DFT results

| formula | case | method | remark | isotropic ⁶⁹Ga hyperfine coupling a [MHz] | axial ⁶⁹Ga hyperfine coupling b (A∥ = a + 2b) [MHz] |
|---|---|---|---|---|---|
| gallium(III) nitride | point defect Au_{Ga}, charge 0, spin 1, about Cs symmetry, nucleus: Ga with 4 N at 1.93 to 1.96 Å, 3.12 Å from the atom with the most spin, mean of 2 alike | PBEsol on HSE06 geometries | the ground state is unsure; rough, as it's sensitive to the k-mesh; the isotropic part lacks core polarization | -4.38 | 1.53 |
| monoclinic gallia | point defect Ta_{Ga}, charge +1, spin 1/2, on the Ga site with 6 O at a mean 2.00 Å, about Cs symmetry, nucleus: Ga with 4 O at 1.82 to 1.90 Å, 3.38 Å from the atom with the most spin | HSE06 | sensitive to the k-mesh; the isotropic part lacks core polarization | 11.4 | 0.59 |